Calculated properties

[HSEsol+SOC] Zn3Mg2Se4Te in No. 160: theoretical band gap = 1.12 eV
[HSE06] (001) RhNb surface in No. 51, 9.6 Å film: theoretical band gap = 0.00 eV; vs experimental value: bulk RhNb (L1_0, P4/mmm): band gap = 0 eV (a metal, no gap)